* the reaction CH2CHO* + O* → CH2CO* + OH* on Ru(0001): rev-vdW-DF2 (remark: not checked against measurements) reaction energy for separately adsorbed reactants and products 0.44 eV